Calculated properties

DFT (PBEsol) predicts that ZnAg₄Tm (Cmc2₁) has a theoretical density of 10.38 g/cm³ and a density of states at the Fermi level of 0.46 per eV per atom.